First-principles data

Ba2TiSnO6 [Pmm2], +2.4% biaxial strain in the (100) plane by PBE → energy difference ΔE with respect to the unstrained lattice 10.61 meV per atom, mean biaxial stress (tension positive) 4.981 GPa
ordered SnS0.2Te0.8 [I4/mmm], uniaxially strained by +0.75% along [001] by PET-OMAD-S (machine-learned potential) → energy difference ΔE with respect to the unstrained lattice 0.608 meV per atom, axial stress under uniaxial loading (tensile positive) 0.871 GPa
LaRu2P2 [I4/mmm], (110) in-plane biaxial strain of +2.4%, no out-of-plane cell relaxation by CHGNet 0.3.0 (machine-learned potential) → energy difference ΔE with respect to the unstrained lattice 14.02 meV per atom, mean biaxial stress (tension positive) 4.743 GPa
ordered Hf0.75Zr0.25SiS [I4mm], (100) plane strained biaxially by +1.6% by CHGNet 0.3.0+D3(BJ) (machine-learned potential) → energy difference ΔE with respect to the unstrained lattice 6.713 meV per atom, mean biaxial stress (tension positive) 3.703 GPa
Sc3BSn [Pm-3m], -1% uniaxial strain along [111] by PBEsol → energy difference ΔE with respect to the unstrained lattice 1.010 meV per atom, axial stress under uniaxial loading (tensile positive) -1.555 GPa
Li2BiSbO6 [R3], -1.6% biaxial strain in the (0001) plane by PBEsol → energy difference ΔE with respect to the unstrained lattice 5.823 meV per atom, mean biaxial stress (tension positive) -4.612 GPa
ordered Mg0.5Zn0.5O [P3m1], (0001) plane strained biaxially by -1.5% by PBEsol → energy difference ΔE with respect to the unstrained lattice 3.652 meV per atom, mean biaxial stress (tension positive) -3.182 GPa
TiWO5 [Pm], -2% biaxial strain in the (001) plane by PBEsol (remark: doubtful: two programs disagree under PBEsol) → energy difference ΔE with respect to the unstrained lattice 13.30 meV per atom
InGa2AlSb4 [R3m], -1% biaxial strain in the (11-20) plane by PET-OMAD-S (machine-learned potential) → energy difference ΔE with respect to the unstrained lattice 1.743 meV per atom, mean biaxial stress (tension positive) -0.937 GPa
ordered W0.5Mo0.5S1.5Te0.5 [P3m1], (0001) plane strained biaxially by -0.8% by MACE-MPA-0+D3(BJ) (machine-learned potential) → energy difference ΔE with respect to the unstrained lattice 2.048 meV per atom, mean biaxial stress (tension positive) -2.189 GPa
GaBP2 [P3m1], (0001) plane strained biaxially by +1% by SevenNet-0 (machine-learned potential) → energy difference ΔE with respect to the unstrained lattice 1.714 meV per atom, mean biaxial stress (tension positive) 1.753 GPa
cubic KNbO3, (001) plane strained biaxially by +1% by PBEsol → energy difference ΔE with respect to the unstrained lattice 3.268 meV per atom, mean biaxial stress (tension positive) 4.407 GPa